Simulation summary

SevenNet-l3i5 (machine-learned potential) run on orthorhombic indium gallium aluminum phosphide InGaAl4P6 (space group C222), +0.75% uniaxial strain along [010] finished: energy difference ΔE with respect to the unstrained lattice = 0.267 meV per atom, σ (uniaxial, tension positive) = 0.527 GPa
DFT-PBE run on rhombohedral titanium vanadium oxide TiVO3 (space group R-3), -1% biaxial strain in the (11-20) plane finished: total magnetic moment per atom = 0.00 μ_B/atom
DFT-PBE run on monoclinic GaAlAsP (space group Pm), -1.5% uniaxial strain along [010] finished: conduction-band effective mass = 0.31 mₑ
DFT-PBEsol run on orthorhombic hafnium titanium osmium arsenide HfTiOs2As2 (space group Amm2), -0.5% biaxial strain in the (100) plane (remark: doubtful: the average over energy may be far from the value at the Fermi level itself, and can even change the other way) finished: density of electronic states g(E) within roughly 0.4 eV on either side of the Fermi level = 0.548 states/eV per atom
DFT-PBEsol run on WC-type MoP, at 3 GPa finished: density of electronic states g(E) within roughly 0.2 eV on either side of the Fermi level = 0.382 states/eV per atom, mean carrier speed at the Fermi energy = 6.330 10⁵ m/s, directionally averaged bare plasma frequency = 5.602 eV, basal-plane Drude plasma energy ħω_p = 5.297 eV, Drude plasma energy ħω_p along the c axis = 6.167 eV, ⟨ρλ⟩ (orientational average) = 10.90 10⁻¹⁶ Ω m²
MACE-MPA-0+D3(BJ) (machine-learned potential) run on orthorhombic barium lead tin oxide BaPbSn2O6 (space group Pmm2) (remark: without LO-TO splitting) finished: highest phonon wavenumber at q = 0 (without LO–TO splitting) = 655 cm^-1
PET-OMat-S (machine-learned potential) run on monoclinic Hf-Ir-Co compound Hf4Ir7Co (space group C2/m) finished: atomic volume = 16.4 Å3/atom
DFT-PBEsol run on CdIn2S4 (space group Fd-3m) (remark: doubtful) finished: static k value = 13.4 [measured: static permittivity = 17]
SevenNet-l3i5 (machine-learned potential) run on rhombohedral magnesium ruthenium phosphide MgRuP2 (space group R3m) finished: E_form = -0.15 eV per atom
DFT-PBE run on lithiated spinel LiNiO2 finished: ρ = 4.729 g/cm^3, average nearest-neighbor distance = 2.012 Å, cell length a = 8.186 Å [measured: LiNiO2 (R-3m): density = 4.78 g/cm³]
MACE-MPA-0 (machine-learned potential) run on monoclinic LuScSi2O7 (space group C2) finished: arithmetic mean of the Voigt and Reuss shear moduli = 69.94 GPa, Hill Young's modulus EH = 182.0 GPa, ν_VRH = 0.301, longitudinal acoustic velocity (polycrystalline average) = 7.176 km s⁻¹, transverse wave speed cT in a polycrystalline solid = 3.826 km s⁻¹, θD from elastic constants = 551.9 K
DFT-r2SCAN run on L12 Fe3Ni (space group Pm-3m) finished: total magnetic moment per atom = 2.29 μ_B/atom